DFT results

With HISS, we obtain for interstitial H near the interface of amorphous La2O3 on amorphous SiO2 (1.8 Å into the amorphous La2O3 from interface 2, bonded to 1 O at charge +1, bonded to 3 La at charge -1) (remark: one site in one model; a metastable level in HSE06; the H stays a proton, with its electrons on the stack's own atoms; not converged with the cell's size; the same calculation in HSE06 missed its lab check) an Et − Ev (0/-1), a-La2O3 of 2.33 eV.